First-principles data

Within harmonic transition-state theory on r2SCAN+rVV10//rev-vdW-DF2, the reaction CH2CHCHCHO* + O* → CH2CHCHCO* + OH* on Ru(0001) (remark: the same calculation in rev-vdW-DF2 missed its lab check on barriers) is found to have a base-10 logarithm of the per-site forward rate constant in s⁻¹ at 200 °C and unit coverages of -1.9, a base-10 logarithm of the per-site forward rate constant in s⁻¹ at 300 °C and unit coverages of 0.7, a base-10 logarithm of the per-site forward rate constant in s⁻¹ at 400 °C and unit coverages of 2.6 and a log10 of the backward rate constant in site⁻¹ s⁻¹ at 300 °C and unit coverages of 4.2.
breakdown of MoO(OH) already adsorbed on molybdenum (321) into MoO* and OH* was studied in harmonic transition-state theory on r2SCAN+rVV10//rev-vdW-DF2 (remark: the same calculation in rev-vdW-DF2 missed its lab check on barriers), where its log10 of the forward rate constant in s⁻¹ at 200 °C equals 6.8, its log10 of the forward rate constant in s⁻¹ at 300 °C equals 7.9, its log10 of the forward rate constant in s⁻¹ at 400 °C equals 8.7 and its log10 of the backward rate constant in site⁻¹ s⁻¹ at 300 °C and unit coverages equals 2.7.